We ran revTPSS on the (11-20) surface of Cd2SSe (P3m1) (8.6 Å film) and found that its E_vac − E_CBM is 4.19 eV.